Computed values

Calculations on tetragonal Hf2 Pd12 Sc1 Ti1 [I4/mmm] with mBEEF yield a formation energy of -0.91 eV/atom.

Calculations on tetragonal Mg2 O3 Zn1 [P4/nmm] with PBEsol yield a formation energy of -2.34 eV/atom.

Calculations on rhombohedral Mo3 Ta2 V1 [R-3m] with PET-OMAD-S (machine-learned potential) yield a formation energy of -0.06 eV/atom.

With r²SCAN+D3(BJ)+SOC, we obtain for tetragonal Sc1 Zn3 Zr2 [P4/mmm] (remark: doubtful: it includes the strain energy of another functional's geometry) a formation energy of -0.36 eV/atom.

With PET-MAD-S 1.6 (machine-learned potential), we obtain for rhombohedral C2 N2 Nb1 Ti3 [R3m] a formation energy of -1.39 eV/atom.

With RPA@r²SCAN, we obtain for monoclinic S3 Se1 V5 [Cm] a formation energy of -0.98 eV/atom.

Calculations on hexagonal Ge2 Mo1 [P6222] with LAK (remark: doubtful: it includes the strain energy of another functional's geometry) yield a formation energy of 0.01 eV/atom.

Calculations on monoclinic As1 Ru2 S2 Sb1 [P21] with PBEsol yield a formation energy of -0.52 eV/atom.